First-principles data

pristine α-Al2O3(0001), reaction Al* + BBr3(g) → [1 B in Al's place]* + AlBr3(g) at a top Al atom (originally bonded to 3 O), simulation cell with a 1.37 nm² cross-section parallel to the surface by HSE06-D3(BJ)//r2SCAN+rVV10 (remark: not checked against measurements) -> energy change of the conversion reaction -1.81 eV